Calculated properties

Q: What does LDA give for Er-substituted polar orthorhombic Hf$_{0.5}$Zr$_{0.5}$O$_2$ with Er on 6.25% of cation sites and 1.56% of the O sites vacant to compensate it ((111) film, +2% epitaxial strain, one Hf$_{15}$Zr$_{15}$Er$_2$O$_{63}$ SQS supercell) (remark: not checked against measurements; 4f levels left out)?
A: The calculated energy band gap (counting any defect levels) is 3.42 eV.

Task: estimate the r²SCAN+rVV10 result for polar orthorhombic (Pca21) Hf0.5Zr0.5O2 with La on 12.5% of the cation sites and compensating vacancies on 3.12% of the O sites (clamped to the polar phase's (001) plane at 0% biaxial strain, in its own lowest orientation, one quasi-random Hf14Zr14La4O62 cell) (remark: not checked against measurements).
Answer: calculated energy band gap (counting any defect levels) 4.19 eV

Q: What does rev-vdW-DF2 give for α-In$_2$Se$_3$-structured bilayer In$_2$S$_3$ with cation coordination 6-4-4-6 and site sequence AcBbA BcCaB from bottom to top (+2% in-plane biaxial strain, sites labeled bottom to top, uppercase for anions and lowercase for cations) (remark: not checked against measurements; a layer's own planes slip at some shifts, so it may keep its form only by symmetry)?
A: The calculated energy band gap is 0.81 eV.

Task: estimate the HSE06 on r²SCAN+rVV10 geometries result for SnSSe stacked AbC BaC on a SnS$_2$ layer, its Se side down and S side up (Se-Sn-S) (stacking written from the bottom layer up, anion sites capitalized, lattice mismatch fully accommodated by strain) (remark: not checked against measurements).
Answer: calculated energy band gap 1.44 eV

Q: What does HSE06 on r²SCAN+rVV10 geometries give for polar orthorhombic (Pca21) HfO2 with Eu on 6.25% of the cation sites and compensating vacancies on 1.56% of the O sites (stress-free, one quasi-random Hf30Eu2O63 cell, uniform polarization reversal with the polar and spacer layers swapping roles) (remark: another path to the same state is lower; 4f levels left out)?
A: The calculated energy band gap (at the transition state) is 5.09 eV.

Q: What does rev-vdW-DF2 give for an antiparallel bilayer of MgBr2 on GaSe in AbbA CbA stacking (sites lettered from the bottom, anions in capitals, strained to a common lattice) (remark: not checked against measurements)?
A: The calculated energy band gap is 1.75 eV.

Q: What does LDA give for tetragonal Hf$_{0.5}$Zr$_{0.5}$O$_2$ (P42/nmc) whose cation sites are 6.25% Al and 3.12% Ti and whose O sites are 1.56% vacant for charge compensation (no applied stress, one SQS realization with cell contents Zr$_{15}$Hf$_{14}$Al$_2$TiO$_{63}$) (remark: not checked against measurements; the tetragonal cell is distorted, and is tetragonal only on average)?
A: The calculated energy band gap (counting any defect levels) is 3.13 eV.

Task: estimate the HSE06 on r²SCAN+rVV10 geometries result for Mg-doped t-Hf$_{0.5}$Zr$_{0.5}$O$_2$ (P42/nmc) with 3.12% cation substitution, 1.56% charge-compensating and 1.56% uncompensated O vacancies per O site (no applied stress, one SQS realization with cell contents Zr$_{16}$Hf$_{15}$MgO$_{62}$) (remark: not checked against measurements).
Answer: calculated energy band gap (counting any defect levels) 2.25 eV

Q: What does rev-vdW-DF2 give for a single GaSe-type AlSe layer on a single ZrS$_2$ layer in antiparallel orientation and AbC AccA registry (stacking written from the bottom layer up, anion sites capitalized, lattice mismatch fully accommodated by strain) (remark: not checked against measurements)?
A: The calculated energy band gap is 0.69 eV.

Q: What does PBEsol give for (Si, Sn)-codoped t-ZrO$_2$ (P42/nmc) with dopants on 3.12% and 3.12% of cation sites, respectively (no applied stress, one SQS realization with cell contents Zr$_{30}$SiSnO$_{64}$) (remark: not checked against measurements)?
A: The calculated energy band gap (counting any defect levels) is 3.85 eV.

Task: estimate the HSE06 on r²SCAN+rVV10 geometries result for HfO$_2$:Ti (Pca2₁, Ti on 12.5% of cation sites) (biaxially strained (+2%) (001) film, single Hf$_{28}$Ti$_4$O$_{64}$ SQS, coherent polarization reversal, O-crossing path through Pbcm (cation planes traversed)).
Answer: calculated energy band gap (at the transition state) 4.36 eV

Q: What does HSE06 on r²SCAN+rVV10 geometries give for zinc blende AlN with Ga on 16.7% of the cation sites and Lu on 16.7% of the cation sites (stress-free, one quasi-random Al32Ga8Lu8N48 cell) (remark: this method missed its lab check)?
A: The calculated energy band gap (counting any defect levels) is 4.22 eV.